DFT-PBEsol predicts that KO3 (I4/mcm) has a maximum local magnetic moment of 0.27 μ_B, a magnetization of 0.00 T and a magnetic energy difference ΔE = E_other − E_FM (lowest-energy other order) of -3 meV per magnetic atom.